| Formula | System | Method | Remark | Piezoelectric coefficient e31 [C m⁻²] | Piezoelectric coefficient e32 [C m⁻²] | Piezoelectric coefficient e15 [C m⁻²] | Piezoelectric coefficient e24 [C m⁻²] |
|---|---|---|---|---|---|---|---|
| Hf0.25Zr0.75O2 (polar orthorhombic Pca2₁) doped with Al on 12.5% of the cation sublattice and charge-balanced by vacancies on 3.12% of O sites | zero stress, single Zr21Hf7Al4O62 SQS, single domain, axis 1 ∥ long axis, axis 3 ∥ P (fluorite reference) | r²SCAN+rVV10 | not checked against measurements; a more distorted form of the stress-free polar phase is lower | -2.28 | -2.45 | -0.08 | 0.60 |
| polar orthorhombic (Pca21) Hf0.5Zr0.5O2 with N on 3.12% of the anion sites and compensating vacancies on 1.56% of the O sites | (001) film at -2% biaxial strain, one quasi-random Hf16Zr16O61N2 cell, single domain, axis 1 the long one and 3 along the polarization as counted from fluorite | DFT-LDA | not checked against measurements | -0.42 | -1.47 | 0.06 | 0.86 |